Computed values

Sn₃SrS₄ [R3m], carriers: holes | full matrix elements in PBEsol, on HSE06's bands | μ_p (full-matrix-element calculation): 160 cm²/(V s)